{"formula": "In3Ga3STe5", "case": "neutral point defect V_Ga (next to 1 In and 3 Te) in a sheet, 60-atom cell, from the pure elements", "xc": "PET-OMat-S (machine-learned potential)", "formation energy [eV]": 1.72}